First-principles data

HSE06 gives W3Te2S4 (space group C2) a computed least direct gap of 1.61 eV.